First-principles data

rubidium potassium magnesium hydride RbKMg2H6 (space group No. 123), cesium dopant on a potassium site (Cs_{K}), 1 in 4 by r²SCAN -> computed largest eigenvalue gap in the neighborhood of the Fermi level 2.933 eV, computed HOMO-LUMO energy gap ΔEHL 2.933 eV